crystal	symmetry	system	theory	remark	result
Ta2Ti3Mn	#166	-	r2SCAN	-	formation energy per atom 0.00 eV per atom
SnHgS2	#156	+1.5% strain along [11-20], no Poisson relaxation	HSE06	doubtful: two programs disagree under PBEsol	calculated smallest direct gap 1.011 eV